Computed values

We ran DD-r2SCAN on Si-site Tc (TcSi) in beta-N4Si3 (total magnetic moment 2 μB for q = +1 and 1 μB for q = 0) (remark: such values missed their lab check) and found that its energy released on relaxing charge state +1 from the equilibrium geometry of charge state 0 to its own is 0.62 eV, its mean number of phonons emitted (Huang–Rhys factor) on relaxing in charge state +1 from the charge 0 geometry is 9.4, its effective vibrational energy ħΩ of the charge +1 state along the +1/0 configuration coordinate is 53 meV, its energy released on relaxing charge state 0 from the equilibrium geometry of charge state +1 to its own is 0.62 eV, its mean number of phonons emitted (Huang–Rhys factor) on relaxing in charge state 0 from the charge +1 geometry is 9.5 and its effective vibrational energy ħΩ of the charge 0 state along the +1/0 configuration coordinate is 53 meV.

When a N interstitial defect (N_i) in monoclinic O2Zr (total magnetic moment 0 μB for q = +3 and 1 μB for q = +2) is calculated with DD-r2SCAN (remark: such values missed their lab check), the energy released on relaxing charge state +3 from the equilibrium geometry of charge state +2 to its own is 1.31 eV, the mean number of phonons emitted (Huang–Rhys factor) on relaxing in charge state +3 from the charge +2 geometry is 25, the effective vibrational energy ħΩ of the charge +3 state along the +3/+2 configuration coordinate is 48 meV, the energy released on relaxing charge state +2 from the equilibrium geometry of charge state +3 to its own is 1.41 eV, the mean number of phonons emitted (Huang–Rhys factor) on relaxing in charge state +2 from the charge +3 geometry is 28 and the effective vibrational energy ħΩ of the charge +2 state along the +3/+2 configuration coordinate is 47 meV.

We ran r2SCAN+rVV10 with HSE06 band edges on Sb-site Ag (AgSb) in stibnite S3Sb2 (Pnma, orthorhombic) (4c Wyckoff site, 6 S neighbors, mean distance 2.84 Å) (remark: a charge may not be stable; unreliable, as a larger cell changes the relaxation energy greatly) and found that its relaxation energy E_rel (electron capture, initial charge -1) is 0.34 eV and its average phonon energy ⟨ħω⟩ for electron trapping at a defect of charge -1 is 23 meV.

When the F-Ti pair (FO–TiHf) in monoclinic HfO2 (3-coordinate O site, mean O–Hf bond length 2.08 Å, spin-only moments 1 μB (charge 0) and 2 μB (charge -1)) is calculated with r2SCAN (remark: from an extrapolated curve; such values missed their lab check), the energy released on relaxing charge state -1 from the equilibrium geometry of charge state 0 to its own is 0.68 eV and the mean number of phonons emitted (Huang–Rhys factor) on relaxing in charge state -1 from the charge 0 geometry is 13.

We ran r2SCAN on the As-C pair (AsSi–CO) in low quartz (O2Si) (total magnetic moment 1 μB for q = 0 and 0 μB for q = -1) (remark: it has rearranged away from the named sites; such values missed their lab check) and found that its energy released on relaxing charge state 0 from the equilibrium geometry of charge state -1 to its own is 1.19 eV, its mean number of phonons emitted (Huang–Rhys factor) on relaxing in charge state 0 from the charge -1 geometry is 28, its effective vibrational energy ħΩ of the charge 0 state along the 0/-1 configuration coordinate is 34 meV, its energy released on relaxing charge state -1 from the equilibrium geometry of charge state 0 to its own is 1.21 eV, its mean number of phonons emitted (Huang–Rhys factor) on relaxing in charge state -1 from the charge 0 geometry is 27 and its effective vibrational energy ħΩ of the charge -1 state along the 0/-1 configuration coordinate is 37 meV.

When Al-site As (AsAl) in sapphire (Al2O3) (total magnetic moment 0 μB for q = +2 and 1 μB for q = +1) is calculated with DD-r2SCAN (remark: one charge is never the lowest (negative U); such values missed their lab check), the energy released on relaxing charge state +2 from the equilibrium geometry of charge state +1 to its own is 2.18 eV, the mean number of phonons emitted (Huang–Rhys factor) on relaxing in charge state +2 from the charge +1 geometry is 27, the effective vibrational energy ħΩ of the charge +2 state along the +2/+1 configuration coordinate is 76 meV, the energy released on relaxing charge state +1 from the equilibrium geometry of charge state +2 to its own is 2.32 eV, the mean number of phonons emitted (Huang–Rhys factor) on relaxing in charge state +1 from the charge +2 geometry is 31 and the effective vibrational energy ħΩ of the charge +1 state along the +2/+1 configuration coordinate is 71 meV.

We ran DD-r2SCAN on the N-vacancy pair (NO–VZn) in monoclinic GaInO4Zn (P2/m, monoclinic) (cations ordered, O site, first shell of 2 Ga + 2 Zn with mean distance 1.99 Å, m_tot = 1 μB at q = +2 and 2 μB at q = +1, metastable (not lowest-energy) state at q = +2) (remark: the same atoms are lower as another defect; such values missed their lab check) and found that its energy released on relaxing charge state +2 from the equilibrium geometry of charge state +1 to its own is 1.65 eV, its mean number of phonons emitted (Huang–Rhys factor) on relaxing in charge state +2 from the charge +1 geometry is 68, its effective vibrational energy ħΩ of the charge +2 state along the +2/+1 configuration coordinate is 22 meV, its energy released on relaxing charge state +1 from the equilibrium geometry of charge state +2 to its own is 1.93 eV, its mean number of phonons emitted (Huang–Rhys factor) on relaxing in charge state +1 from the charge +2 geometry is 68 and its effective vibrational energy ħΩ of the charge +1 state along the +2/+1 configuration coordinate is 26 meV.

We ran HSE06 on Ti on Ga's site in zinc-blende GaP (F-43m) (net spin 1 μB at charge 0 and 2 μB at charge -1) (remark: such values missed their lab check) and found that its energy released on relaxing charge state 0 from the equilibrium geometry of charge state -1 to its own is 0.10 eV, its mean number of phonons emitted (Huang–Rhys factor) on relaxing in charge state 0 from the charge -1 geometry is 3.6, its effective vibrational energy ħΩ of the charge 0 state along the 0/-1 configuration coordinate is 24 meV, its energy released on relaxing charge state -1 from the equilibrium geometry of charge state 0 to its own is 0.10 eV, its mean number of phonons emitted (Huang–Rhys factor) on relaxing in charge state -1 from the charge 0 geometry is 3.5 and its effective vibrational energy ħΩ of the charge -1 state along the 0/-1 configuration coordinate is 25 meV.

We ran HISS on a Be vacancy (VBe) in wurtzite BeO (total magnetic moment 2 μB for q = 0 and 1 μB for q = -1) (remark: such values missed their lab check) and found that its energy released on relaxing charge state 0 from the equilibrium geometry of charge state -1 to its own is 1.33 eV, its mean number of phonons emitted (Huang–Rhys factor) on relaxing in charge state 0 from the charge -1 geometry is 13, its effective vibrational energy ħΩ of the charge 0 state along the 0/-1 configuration coordinate is 91 meV, its energy released on relaxing charge state -1 from the equilibrium geometry of charge state 0 to its own is 1.44 eV, its mean number of phonons emitted (Huang–Rhys factor) on relaxing in charge state -1 from the charge 0 geometry is 13 and its effective vibrational energy ħΩ of the charge -1 state along the 0/-1 configuration coordinate is 103 meV.

When the As-vacancy pair (AsSi–VSi) in 4H-CSi (one Si(h) and one Si(k) site, total magnetic moment 3 μB in charge state 0 and 2 μB in charge state -1, metastable configuration for charge -1) is calculated with HISS (remark: the same atoms are lower as another defect; the spin is unsure; such values missed their lab check), the energy released on relaxing charge state 0 from the equilibrium geometry of charge state -1 to its own is 0.42 eV, the mean number of phonons emitted (Huang–Rhys factor) on relaxing in charge state 0 from the charge -1 geometry is 6.3, the effective vibrational energy ħΩ of the charge 0 state along the 0/-1 configuration coordinate is 59 meV, the energy released on relaxing charge state -1 from the equilibrium geometry of charge state 0 to its own is 0.37 eV, the mean number of phonons emitted (Huang–Rhys factor) on relaxing in charge state -1 from the charge 0 geometry is 5.4 and the effective vibrational energy ħΩ of the charge -1 state along the 0/-1 configuration coordinate is 59 meV.

We ran DD-r2SCAN on Zn-site Pt (PtZn) in wurtzite OZn (P63mc, hexagonal) (total magnetic moment 1 μB for q = +1 and 0 μB for q = 0) (remark: the spin is unsure; such values missed their lab check) and found that its energy released on relaxing charge state +1 from the equilibrium geometry of charge state 0 to its own is 1.11 eV, its mean number of phonons emitted (Huang–Rhys factor) on relaxing in charge state +1 from the charge 0 geometry is 31, its effective vibrational energy ħΩ of the charge +1 state along the +1/0 configuration coordinate is 32 meV, its energy released on relaxing charge state 0 from the equilibrium geometry of charge state +1 to its own is 1.10 eV, its mean number of phonons emitted (Huang–Rhys factor) on relaxing in charge state 0 from the charge +1 geometry is 43 and its effective vibrational energy ħΩ of the charge 0 state along the +1/0 configuration coordinate is 22 meV.

We ran DD-r2SCAN on Ga-site Sr (SrGa) in monoclinic Ga2O3 (6-coordinate Ga site, mean Ga–O bond length 2.00 Å, spin-only moments 1 μB (charge 0) and 0 μB (charge -1)) (remark: the same atoms are lower as another defect; such values missed their lab check) and found that its energy released on relaxing charge state 0 from the equilibrium geometry of charge state -1 to its own is 1.18 eV, its mean number of phonons emitted (Huang–Rhys factor) on relaxing in charge state 0 from the charge -1 geometry is 33, its effective vibrational energy ħΩ of the charge 0 state along the 0/-1 configuration coordinate is 30 meV, its energy released on relaxing charge state -1 from the equilibrium geometry of charge state 0 to its own is 1.40 eV, its mean number of phonons emitted (Huang–Rhys factor) on relaxing in charge state -1 from the charge 0 geometry is 33 and its effective vibrational energy ħΩ of the charge -1 state along the 0/-1 configuration coordinate is 37 meV.

We ran r2SCAN on the S-O pair (S_Si–O_i) in Si-I (total magnetic moment 0 μB for q = +2 and 1 μB for q = +1) (remark: such values missed their lab check) and found that its energy released on relaxing charge state +2 from the equilibrium geometry of charge state +1 to its own is 0.19 eV, its mean number of phonons emitted (Huang–Rhys factor) on relaxing in charge state +2 from the charge +1 geometry is 8.7, its effective vibrational energy ħΩ of the charge +2 state along the +2/+1 configuration coordinate is 22 meV, its energy released on relaxing charge state +1 from the equilibrium geometry of charge state +2 to its own is 0.10 eV, its mean number of phonons emitted (Huang–Rhys factor) on relaxing in charge state +1 from the charge +2 geometry is 5.4 and its effective vibrational energy ħΩ of the charge +1 state along the +2/+1 configuration coordinate is 18 meV.

We ran HSE06 on Zn-site Pb (PbZn) in zincblende SZn (total magnetic moment 1 μB for q = +1 and 0 μB for q = 0) (remark: such values missed their lab check) and found that its energy released on relaxing charge state +1 from the equilibrium geometry of charge state 0 to its own is 0.41 eV, its mean number of phonons emitted (Huang–Rhys factor) on relaxing in charge state +1 from the charge 0 geometry is 13, its effective vibrational energy ħΩ of the charge +1 state along the +1/0 configuration coordinate is 30 meV, its energy released on relaxing charge state 0 from the equilibrium geometry of charge state +1 to its own is 0.46 eV, its mean number of phonons emitted (Huang–Rhys factor) on relaxing in charge state 0 from the charge +1 geometry is 14 and its effective vibrational energy ħΩ of the charge 0 state along the +1/0 configuration coordinate is 31 meV.

We ran r2SCAN on Ti-site Ag (AgTi) in antiferrodistortive O3SrTi (total magnetic moment 1 μB for q = 0 and 2 μB for q = -1) (remark: one charge is never the lowest (negative U); depends on the cell's size; may include a distortion of the host itself; such values missed their lab check) and found that its energy released on relaxing charge state 0 from the equilibrium geometry of charge state -1 to its own is 0.79 eV, its mean number of phonons emitted (Huang–Rhys factor) on relaxing in charge state 0 from the charge -1 geometry is 17, its effective vibrational energy ħΩ of the charge 0 state along the 0/-1 configuration coordinate is 35 meV, its energy released on relaxing charge state -1 from the equilibrium geometry of charge state 0 to its own is 0.95 eV, its mean number of phonons emitted (Huang–Rhys factor) on relaxing in charge state -1 from the charge 0 geometry is 20 and its effective vibrational energy ħΩ of the charge -1 state along the 0/-1 configuration coordinate is 39 meV.

We ran DD-r2SCAN on Ge-site Cu (CuGe) in tetragonal GeO2 (total magnetic moment 3 μB for q = 0 and 2 μB for q = -1) (remark: from an extrapolated curve; such values missed their lab check) and found that its energy released on relaxing charge state 0 from the equilibrium geometry of charge state -1 to its own is 1.17 eV and its mean number of phonons emitted (Huang–Rhys factor) on relaxing in charge state 0 from the charge -1 geometry is 26.